Compound; Symmetry; Case; Method; Remark; Result
N₄Na₆W; P4₂/nmc, #137; -; r2SCAN; -; "elongation of the Wulff polyhedron 1; Wulff shape flatness 1.25; area fraction of the dominant facet family in the Wulff shape 66 %; average surface energy γ_avg of the Wulff particle 0.75 J/m^2; energy of formation for a particle 5 nanometres in size -0.356 eV atom⁻¹; degree of sphericity of the equilibrium crystal habit 0.918"
Mg8Ge8As12P3N; C2; -; r2SCAN, without spin-orbit coupling, over all directions; -; average electron effective mass 0.22 mₑ
Ir₃NiSi₂; P2₁/m, #11; -; r2SCAN; -; cell volume per atom 12.8 Å³/atom
BaAg3Te3; P63/m; -; r2SCAN; -; formation energy per atom -0.61 eV atom⁻¹
N₆O₂S; C2/c, #15; -; r2SCAN+rVV10; -; "density ρ 1.94 g cm⁻³; decomposition energy (negative if stable) 554 meV/atom; E_coh 4.00 eV atom⁻¹"
O₄TaZr; P2₁/c, #14; -; r2SCAN; no self-trapped carrier was found; self-trapping energy EST for electrons 0.00 eV
double perovskite Ba₂MnO₆W; -; (100) surface plane; r2SCAN+U; -; surface formation energy 1.17 J/m^2
HfNTa₂; P4/nmm, #129; -; PBEsol; -; "modulus of rigidity (G) 82 GPa; Young's modulus 220 GPa"
La4Zn3O9; Pnma; -; HSE06; -; computed band-gap energy 3.43 eV
BaCaSn; Pnma; -; r2SCAN; -; "modulus of rigidity (G) 20 GPa; Young's modulus 48 GPa"
AsCe₄S₃; I4/mmm, #139; -; r2SCAN+rVV10; the magnetic order is undecided; net magnetic moment μ 0.01 Bohr magnetons per atom
orthorhombic Bi2Se3; Pnma; P on Se's site; the study of a defect (r2SCAN+rVV10, against HSE06's band edges); -; "formation energy of the defect with the Fermi level at mid-gap, under growth conditions that favour it 0.89 eV; ΔHf of the defect at EF = E_VBM + Eg/2 on its energetically preferred site, in its most favorable growth limit 0.89 eV"